crystal, symmetry, case, method, remark, result
cubic In2O3, -, "zirconium–vacancy defect pair (Zr_{In}–V_{In}), charge -1, spin 1/2, on the In site with 6 O at a mean 2.18 Å and the In site with 6 O at a mean 2.19 Å, about C1 symmetry, nucleus: In with 6 O at 2.14 to 2.20 Å, 4.51 Å from the atom with the most spin", r²SCAN on HSE06 geometries, this charge is never the stable one, indium-115 quadrupole coupling constant eQV_zz/h 140 MHz; Voronoi spin population of the atom 0.000 electrons
InGaZnO4, P2/m, "N on O's site next to a vacancy of In, Ga and Zn ordered in rows, charge +1, spin 1/2, on the In site with 6 O at a mean 2.19 Å and the O site with 1 Ga and 3 In at a mean 2.15 Å, about C1 symmetry, nucleus: In with 6 O at 2.08 to 2.44 Å, 3.32 Å from the atom with the most spin", HSE06, -, indium-115 quadrupole coupling constant eQV_zz/h 269 MHz; electric field gradient asymmetry parameter 0.57; Voronoi spin population of the atom 0.009 electrons; PAW-sphere s spin population of the atom 0.003 electrons; p-projected spin magnetization within the atom's PAW sphere 0.004 electrons; N_d↑ − N_d↓ in the atom's PAW sphere 0.002 electrons
β-Ga2O3, C2/m, "In on Ga's site next to a vacancy of O, charge +1, spin 1/2, on the Ga site with 4 O at a mean 1.84 Å and the O site with 3 Ga at a mean 1.91 Å, about Cs symmetry, nucleus: In with 3 O at 2.05 to 2.07 Å, part of the defect and with the most spin", r²SCAN on HSE06 geometries, this charge is never the stable one, indium-115 quadrupole coupling constant eQV_zz/h 85.1 MHz; Voronoi spin population of the atom 0.418 electrons
monoclinic HfO2, P21/c, "In on Hf's site next to Zr on Hf's site, charge 0, spin 1/2, about C1 symmetry, nucleus: In with 7 O at 2.09 to 2.49 Å, part of the defect, 2.49 Å from the atom with the most spin", r²SCAN on HSE06 geometries, -, indium-115 quadrupole coupling constant eQV_zz/h 155 MHz; Voronoi spin population of the atom 0.001 electrons